hybrid DFT (HSE06) predicts that orthorhombic Zr2TaRu6Al3 [Cmmm, #65] has a calculated band gap of 0.00 eV. optPBE-vdW gives tetragonal MgCu2GeTe4 [I-42m, #121] an average volume per atom of 29.7 Å^3/atom. DFT (LDA) gives T′-La2PdO4 a density of states within about 0.2 eV of the Fermi energy of 0.514 states/eV per atom. DFT-PBEsol predicts that Pb3MgS4 [Amm2] (remark: without LO-TO splitting) has an ω_max(Γ) of 299 cm-1.